Simulation summary

Ta3WSe8 (Cm), two-dimensional crystal, 2 layers thick
functional: r2SCAN+D3(BJ)
mean nearest-neighbour distance: 2.560 Å
height difference Δz between the highest and lowest atoms: 9.831 Å
average spacing between neighboring layers: 6.449 Å

Au4Sn2Bi3(110) surface (C2/m), d_slab = 7.9 Å
functional: r²SCAN
mean nearest-neighbour distance: 2.803 Å
film thickness (nucleus to nucleus): 6.876 Å
shortest interatomic distance: 2.758 Å

AuAl(101) surface (P4/nmm), d_slab = 8.8 Å
functional: r²SCAN
mean nearest-neighbour distance: 2.579 Å
film thickness (nucleus to nucleus): 7.856 Å
shortest interatomic distance: 2.542 Å

TlHgCl3(001) surface (Pnma), d_slab = 13.9 Å
functional: GGA-PBEsol
mean nearest-neighbour distance: 2.609 Å
film thickness (nucleus to nucleus): 12.55 Å
shortest interatomic distance: 2.374 Å

CdZn2Se3 (P3m1), (11-20) surface, 8.2 Å film
functional: r²SCAN
mean nearest-neighbour distance: 2.442 Å
film thickness (nucleus to nucleus): 6.990 Å
shortest interatomic distance: 2.384 Å

CaHf2Ir2(100) surface (I4/mmm), d_slab = 4.4 Å
functional: r²SCAN
mean nearest-neighbour distance: 2.580 Å
film thickness (nucleus to nucleus): 2.311 Å
shortest interatomic distance: 2.460 Å

beta-Mg2Si(311) surface, d_slab = 22.9 Å
functional: r²SCAN
mean nearest-neighbour distance: 2.665 Å
film thickness (nucleus to nucleus): 21.46 Å
shortest interatomic distance: 2.460 Å

NbPd4(100) surface (I4/m), d_slab = 12.5 Å
functional: r²SCAN
mean nearest-neighbour distance: 2.697 Å
film thickness (nucleus to nucleus): 11.77 Å
shortest interatomic distance: 2.647 Å

CaInO2Cl(100) surface (C2/m), d_slab = 21.6 Å
functional: HSE
mean nearest-neighbour distance: 2.259 Å
film thickness (nucleus to nucleus): 20.20 Å
shortest interatomic distance: 2.049 Å

CoGaGe(100) surface (P4/nmm), d_slab = 7.8 Å
functional: GGA-PBEsol
mean nearest-neighbour distance: 2.356 Å
film thickness (nucleus to nucleus): 6.327 Å
shortest interatomic distance: 2.292 Å

RuPtO4(010) surface (P2_1/c), d_slab = 9.0 Å
functional: r²SCAN
mean nearest-neighbour distance: 1.926 Å
film thickness (nucleus to nucleus): 8.753 Å
shortest interatomic distance: 1.848 Å

Sc6IrAs2 (P-62m), (10-10) surface, 12.6 Å film
functional: r²SCAN
mean nearest-neighbour distance: 2.743 Å
film thickness (nucleus to nucleus): 11.04 Å
shortest interatomic distance: 2.604 Å

WRu2Si (P4/mmm), (110) surface, 8.1 Å film
functional: r²SCAN
mean nearest-neighbour distance: 2.494 Å
film thickness (nucleus to nucleus): 6.407 Å
shortest interatomic distance: 2.411 Å

LiZrRhSn(110) surface (F-43m), d_slab = 6.8 Å
functional: r²SCAN
mean nearest-neighbour distance: 2.673 Å
film thickness (nucleus to nucleus): 7.248 Å
shortest interatomic distance: 2.634 Å

CoPdSb2(10-10) surface (P-3m1), d_slab = 6.8 Å
functional: r²SCAN
mean nearest-neighbour distance: 2.549 Å
film thickness (nucleus to nucleus): 5.469 Å
shortest interatomic distance: 2.516 Å

Mn2Ga5(100) surface (P4/mbm), d_slab = 8.7 Å
functional: r²SCAN
mean nearest-neighbour distance: 2.582 Å
film thickness (nucleus to nucleus): 8.220 Å
shortest interatomic distance: 2.499 Å

Ti2Ru3Ga(10-10) surface (P-3m1), d_slab = 7.4 Å
functional: r²SCAN
mean nearest-neighbour distance: 2.535 Å
film thickness (nucleus to nucleus): 6.090 Å
shortest interatomic distance: 2.492 Å

Sc4ZrNi5 (P4/mmm), (101) surface, 6.1 Å film
functional: r²SCAN
mean nearest-neighbour distance: 2.554 Å
film thickness (nucleus to nucleus): 5.257 Å
shortest interatomic distance: 2.333 Å

ZrS2(100) surface (P2_1/m), d_slab = 14.4 Å
functional: HSE
mean nearest-neighbour distance: 2.549 Å
film thickness (nucleus to nucleus): 12.46 Å
shortest interatomic distance: 2.481 Å

ordered Hg0.6Zn0.4Te(100) surface (I-4m2), d_slab = 6.7 Å
functional: HSE
mean nearest-neighbour distance: 2.701 Å
film thickness (nucleus to nucleus): 4.997 Å
shortest interatomic distance: 2.616 Å

CeCu2Si2 (I4/mmm), (100) surface, 8.1 Å film
functional: r²SCAN
mean nearest-neighbour distance: 2.479 Å
film thickness (nucleus to nucleus): 6.216 Å
shortest interatomic distance: 2.311 Å

CsAgSnCl6(11-20) surface (P312), d_slab = 13.6 Å
functional: GGA-PBEsol
mean nearest-neighbour distance: 2.515 Å
film thickness (nucleus to nucleus): 13.31 Å
shortest interatomic distance: 2.283 Å

Mg2Rh2Al(100) surface (P4/mbm), d_slab = 9.4 Å
functional: r²SCAN
mean nearest-neighbour distance: 2.511 Å
film thickness (nucleus to nucleus): 8.242 Å
shortest interatomic distance: 2.355 Å

HfMo2Ga2, (100) film, about 10 Å thick (on the ordered crystal's own axes), with Sn for the outermost Ga
functional: GGA-PBEsol
mean nearest-neighbour distance: 2.604 Å
height difference Δz between the highest and lowest atoms: 9.496 Å
nearest-neighbour distance from a substitution site to the rest of the slab: 2.758 Å

SnB2O3F2 (P31m), two-dimensional crystal, 2 layers thick
functional: rVV10
mean nearest-neighbour distance: 1.518 Å
height difference Δz between the highest and lowest atoms: 8.474 Å
average spacing between neighboring layers: 5.334 Å

MnFe3Ni2 (C2/m), (001) surface, 5.2 Å film
functional: GGA-PBEsol
mean nearest-neighbour distance: 2.451 Å
film thickness (nucleus to nucleus): 3.833 Å
shortest interatomic distance: 2.438 Å

RhPd4Zn5(101) surface (P4/mmm), d_slab = 11.9 Å
functional: r²SCAN
mean nearest-neighbour distance: 2.557 Å
film thickness (nucleus to nucleus): 11.16 Å
shortest interatomic distance: 2.472 Å

Sc4ZrAg5(110) surface (P4/mmm), d_slab = 9.5 Å
functional: r²SCAN
mean nearest-neighbour distance: 2.845 Å
film thickness (nucleus to nucleus): 7.386 Å
shortest interatomic distance: 2.798 Å

SrMgPdAg(11-20) surface (R3m), d_slab = 4.6 Å
functional: r²SCAN
mean nearest-neighbour distance: 2.749 Å
film thickness (nucleus to nucleus): 2.594 Å
shortest interatomic distance: 2.559 Å

Ti3InS6(11-20) surface (R-3), d_slab = 8.7 Å
functional: r²SCAN
mean nearest-neighbour distance: 2.396 Å
film thickness (nucleus to nucleus): 8.446 Å
shortest interatomic distance: 2.289 Å

MgAg2SiS4 (I-42m), (100) surface, 5.5 Å film
functional: HSE
mean nearest-neighbour distance: 2.233 Å
film thickness (nucleus to nucleus): 5.192 Å
shortest interatomic distance: 2.123 Å

K2IrBr6(001) surface (C2/m), d_slab = 5.9 Å
functional: r²SCAN
mean nearest-neighbour distance: 2.674 Å
film thickness (nucleus to nucleus): 3.095 Å
shortest interatomic distance: 2.467 Å